Simulation summary

[LC-ωPBE-D3(BJ)/SMD//B3LYP-D4 with no outer waters and a literature proton hydration energy] solution-phase equilibrium [Ni(C₆H₅O₂)(H₂O)₄]⁺ ⇄ [Ni(C₆H₄O₂)(H₂O)₄] + H⁺ (solvent: water), ligand, in any protonation state: catecholate (remark: the same calculation in ωB97M-V/SMD missed its lab check; the method's mean absolute error on like measurements is 4.1 log units; a structure keeps a stray imaginary mode): pKa at 25 °C = 7.8
[ωB97M-V without VV10//ωB97X-D3(BJ)] gaseous Si(GeH3)Cl3, name: trichloro(germyl)silane: dipole moment = 1.45 D